Computed values

When Ni2Al3 (10-10) (P-3m1, no. 164) (D513 structure, 17.3 Å slab, cut between atomic planes 1.16 Å apart, with Al outermost on one side and Ni and Al on the other, reconstructed in a cell of 6.30 × 6.30 Å at 101°, on the side cut with Al outermost, for the Al atom 1.10 Å below the outermost atom) is calculated with r²SCAN, the Bader charge is 1.48 e and the nearest Al–Ni separation is 2.431 angstrom.
When AlP (111) (F-43m, no. 216) (stepped cleavage, slab 19.0 Å thick, in-plane lattice vectors of 7.74 and 7.74 Å at 60° to each other, aluminum atom 2.35 Å deeper than the top atom of one face) is calculated with r²SCAN (remark: may depend on the slab's thickness), the Bader charge is 2.12 e and the nearest Al–P separation is 2.358 angstrom.
When NaCl (210) (Fm-3m, no. 225) (slab thickness 16.3 Å, stepped cleavage surface, lateral cell dimensions 5.60 × 12.52 Å, Na at depth 2.46 Å from the uppermost atom) is calculated with r²SCAN, the Bader charge is 0.88 e and the nearest Na–Cl separation is 2.725 angstrom.
We ran r²SCAN on Pd2Al3 (10-10) (P-3m1, no. 164) (D513 structure, 18.2 Å slab, cut between atomic planes 1.22 Å apart, with Al outermost on one side and Pd and Al on the other, reconstructed in a cell of 5.16 × 8.43 Å, on the side cut with Al outermost, for the outermost Al atom) and found that its Bader charge is 0.42 e and its minimum Al-Al distance is 2.574 angstrom.
We ran r²SCAN on ZrB2 (11-20) (P6/mmm, no. 191) (AlB2-structured slab, 15.8 Å thick, cut with steps, 5.49 by 7.10 Å periodic cell, on one of the two faces, the B atom 0.05 Å below the topmost atom) and found that its Bader charge is -0.98 e and its minimum B-B distance is 1.78 angstrom.
When TiO2 (101) (P42/mnm, no. 136) (rutile-type structure, 17.4 Å slab, cut between atomic planes 0.97 Å apart, with O outermost on both sides, reconstructed in a cell of 5.46 × 9.19 Å, for the O atom 0.82 Å below the outermost atom) is calculated with r²SCAN (remark: may depend on the slab's thickness), the Bader charge is -1.06 e and the nearest O–Ti separation is 1.764 angstrom.
We ran r²SCAN on Bi (11-20) (R-3m, no. 166) (A7 structure, 15.9 Å slab, with a stepped cut in a cell of 7.85 × 8.69 Å at 108°, for the Bi atom 0.14 Å below the outermost atom) (remark: may depend on the slab's thickness) and found that its Bader charge is 0.00 e and its minimum Bi-Bi distance is 3.038 angstrom.